With DFT-PBEsol, we obtain for In₅CuPd₄ (space group P3m1, no. 156) a formation enthalpy of -0.24 eV atom⁻¹. Calculations on Mo₂SnS₅Te (space group P3m1, no. 156) with DFT (LDA) (remark: doubtful: it includes the strain energy of another functional's geometry) yield a formation enthalpy of -0.58 eV atom⁻¹.